Calculated properties

Crystal  Symmetry  Method  Result
C14H14CdO8  P-1  r2SCAN+rVV10  electrons per atom (filled shells, Cd 4d) 10; band centre from the valence band top (filled shells, Cd 4d) -7.20 eV; electrons per atom (filled shells, H 1s) 0.6; band centre from the valence band top (filled shells, H 1s) -6.48 eV; electrons per atom (filled shells, C 2p) 2.6; band centre from the valence band top (filled shells, C 2p) -5.41 eV
Nb2Co2Au  P4/mbm  DFT-r2SCAN  electrons per atom (filled shells, Nb 4d) 4.4; band centre from the Fermi level (filled shells, Nb 4d) -2.72 eV; electrons per atom (filled shells, Co 3d) 7.8; band centre from the Fermi level (filled shells, Co 3d) -2.35 eV; electrons per atom (filled shells, Au 5d) 9.5; band centre from the Fermi level (filled shells, Au 5d) -5.24 eV
hafnium zirconium phosphide (HfZrP)  Pnma  DFT-r2SCAN  electrons per atom (filled shells, Hf 5d) 3.2; band centre from the Fermi level (filled shells, Hf 5d) -2.04 eV; electrons per atom (filled shells, Zr 4d) 3.1; band centre from the Fermi level (filled shells, Zr 4d) -1.90 eV; electrons per atom (filled shells, P 3p) 3.7; band centre from the Fermi level (filled shells, P 3p) -4.12 eV
C5H4O2N2  P21/m  r2SCAN+rVV10  electrons per atom (filled shells, C 2p) 2.5; band centre from the valence band top (filled shells, C 2p) -5.14 eV; electrons per atom (filled shells, H 1s) 0.6; band centre from the valence band top (filled shells, H 1s) -6.00 eV; electrons per atom (filled shells, O 2p) 4.7; band centre from the valence band top (filled shells, O 2p) -3.26 eV
NaAg2LuF8  I422  DFT-r2SCAN  electrons per atom (filled shells, F 2p) 5.6; band centre from the valence band top (filled shells, F 2p) -3.04 eV
BaH4N12P6  Fmm2  DFT-r2SCAN  electrons per atom (filled shells, H 1s) 0.4; band centre from the valence band top (filled shells, H 1s) -7.38 eV
calcium niobium oxide (CaNb10O18)  Pc  DFT-r2SCAN  electrons per atom (filled shells, Nb 4d) 3.1; band centre from the valence band top (filled shells, Nb 4d) -3.89 eV; electrons per atom (filled shells, O 2p) 4.9; band centre from the valence band top (filled shells, O 2p) -5.12 eV
intermetallic Sc6Pt2In  Immm  DFT-r2SCAN  electrons per atom (filled shells, In 5p) 3.0; band centre from the Fermi level (filled shells, In 5p) -2.02 eV